Computed values

LAK on r²SCAN geometries predicts that an O atom (bonded to 1 In, 1 Ga and 1 Zn; 2.74 Å from the defect) at an O vacancy holding one H (charge -1; as H on metal; the missing O was bonded to 2 In and 1 Ga; nearest metals Ga at 2.0 Å, In at 2.6 Å, In at 2.9 Å, Ga at 2.9 Å and Zn at 3.3 Å) in low-density a-InGaZnO4 (ρ = 5.53 g/cm³) (remark: such values missed their lab check; a learned potential made the glass; metals trap two of the electrons, and in HSE06 such forms are almost never as stable as charge +1) has an electric quadrupole coupling constant C_Q of the O-17 nucleus of -3.19 MHz.